With r2SCAN+rVV10, we obtain for SiF$_4$ (#217) an elastic shear modulus of 6 GPa and a modulus of elasticity in tension of 15 GPa.
In experiments on MoS2 (P63/mmc), the Young's modulus is 200 GPa (bulk, approximate). With r2SCAN+rVV10, we obtain for 2H-MoS$_2$ (#194) an elastic shear modulus of 33 GPa and a modulus of elasticity in tension of 83 GPa.
Calculations on BaAg$_2$MnV$_2$O$_8$ (#147) with r2SCAN+U yield an elastic shear modulus of 30 GPa and a modulus of elasticity in tension of 81 GPa.
With r2SCAN, we obtain for Tl$_2$BaTe$_2$ (#166) an elastic shear modulus of 12 GPa and a modulus of elasticity in tension of 30 GPa.
With r2SCAN, we obtain for CeCoSi$_3$ (#107) an elastic shear modulus of 77.1 GPa and a modulus of elasticity in tension of 190 GPa.
Calculations on MnNi4Ga3 (R-3m) with r2SCAN yield an elastic shear modulus of 55 GPa and a modulus of elasticity in tension of 148 GPa.
With r2SCAN, we obtain for Rb2HfF6 (P-3m1) an elastic shear modulus of 15 GPa and a modulus of elasticity in tension of 38 GPa.
With r2SCAN, we obtain for CaF2-type NiSi$_2$ an elastic shear modulus of 58 GPa and a modulus of elasticity in tension of 156 GPa.
With r2SCAN+U, we obtain for Fe$_2$O(BO$_3$) warwickite (#14) an elastic shear modulus of 57 GPa and a modulus of elasticity in tension of 153 GPa.
Calculations on MgWN$_2$ (#194) with r2SCAN yield an elastic shear modulus of 214 GPa and a modulus of elasticity in tension of 512 GPa.
Calculations on KSrP (#62) with r2SCAN yield an elastic shear modulus of 14 GPa and a modulus of elasticity in tension of 36 GPa.
Calculations on Sr$_6$Nb$_7$O$_{21}$ (#148) with r2SCAN yield an elastic shear modulus of 100 GPa and a modulus of elasticity in tension of 256 GPa.
With r2SCAN, we obtain for Ti$_2$VPt$_5$ (#72) an elastic shear modulus of 86 GPa and a modulus of elasticity in tension of 230 GPa.
Calculations on Cd$_3$Ga$_2$Se$_6$ (#146) with r2SCAN yield an elastic shear modulus of 16 GPa and a modulus of elasticity in tension of 41 GPa.
Calculations on Sc$_2$WO$_6$ (#136) with r2SCAN yield an elastic shear modulus of 94 GPa and a modulus of elasticity in tension of 244 GPa.
Calculations on Y$_{12}$MgCo$_5$ (#71) with r2SCAN yield an elastic shear modulus of 25 GPa and a modulus of elasticity in tension of 65 GPa.